r²SCAN run on calcium nickel oxide CaNi4O8 (R-3m, No. 166), O-site N (site 1 of 2), 1 in 16 finished: lattice parameter along the a axis = 5.630 Å, unit-cell edge length c = 16.68 Å, doped-site bond distance d_avg, averaged over the 3 nearest neighbours = 1.888 Å, relative change in mean atomic volume = -1.006 %
r²SCAN run on L12 AgCu3 finished: lattice parameter along the a axis = 3.731 Å, theoretical density = 9.547 g/cc, mean nearest-neighbor separation = 2.638 Å, minimum nearest-neighbour distance = 2.638 Å